With PBEsol on HSE06 geometries, we obtain for the yttrium–tin complex (Y_Hf–Sn_Hf) in baddeleyite-type hafnium oxide (charge +1, spin 1, about C1 symmetry, nucleus: O with 3 Hf at 2.15 to 2.20 Å and 1 O at 2.25 Å, 4.55 Å from the atom with the most spin) an a_iso(¹⁷O) of -16.1 MHz, an A_dip(¹⁷O) (A∥ = A_iso + 2A_dip) of -36.4 MHz, a nuclear quadrupole coupling constant of ¹⁷O of -6.84 MHz and a spin density integrated over the atom's Voronoi cell of 0.468 electrons.

With DD-PBE0 on HSE06 geometries, we obtain for the oxygen–chlorine complex (O_i–Cl_O) in sapphire (alumina) (charge 0, spin 1/2, about C1 symmetry, nucleus: O with 4 Al at 1.82 to 2.02 Å, 3.95 Å from the atom with the most spin) (remark: this charge is never the stable one) an a_iso(¹⁷O) of -26.8 MHz, an A_dip(¹⁷O) (A∥ = A_iso + 2A_dip) of -6.03 MHz, a nuclear quadrupole coupling constant of ¹⁷O of 2.26 MHz and a spin density integrated over the atom's Voronoi cell of 0.033 electrons.

Calculations on the indium–iron complex (In_Ga–Fe_Ga) in monoclinic gallium oxide (charge +1, spin 2, on the Ga site with 6 O at a mean 2.00 Å and the Ga site with 6 O at a mean 2.00 Å, about C1 symmetry, nucleus: O with 2 Ga at 1.84 Å and 1 Fe at 1.97 Å, 1.97 Å from the atom with the most spin) with DD-PBE0 on HSE06 geometries (remark: the ground state is unsure) yield an a_iso(¹⁷O) of -24.3 MHz, an A_dip(¹⁷O) (A∥ = A_iso + 2A_dip) of -3.11 MHz, a nuclear quadrupole coupling constant of ¹⁷O of 6.02 MHz and a spin density integrated over the atom's Voronoi cell of 0.139 electrons.

Calculations on the tantalum–aluminum complex (Ta_Zr–Al_Zr) in baddeleyite (zirconia) (charge +1, spin 1/2, about C1 symmetry, nucleus: O with 3 Zr at 2.04 to 2.19 Å, 2.78 Å from the atom with the most spin) with hybrid DFT (HSE06) (remark: a lower, rearranged state exists) yield an a_iso(¹⁷O) of -8.05 MHz, an A_dip(¹⁷O) (A∥ = A_iso + 2A_dip) of -6.77 MHz, a nuclear quadrupole coupling constant of ¹⁷O of 1.16 MHz, a nuclear quadrupole coupling asymmetry η of 0.82, a spin density integrated over the atom's Voronoi cell of 0.037 electrons and a s-projected spin magnetization within the atom's PAW sphere of 0.001 electrons.